Calculated properties

## FePt2Ga (I4/mmm)
DFT-PBEsol results
length of lattice vector a: 3.899 Å
unit-cell parameter c: 7.337 Å
crystallographic density D_x: 15.36 g/cm^3
average nearest-neighbor distance: 2.677 Å
separation of the closest pair of atoms: 2.677 Å

## Fe3Co2Ni3 (P4mm), (110) slab, 5.2 Å film
GAM results
remark: doubtful: it includes the strain energy of another functional's geometry
γ_surf: 2.29 J/m2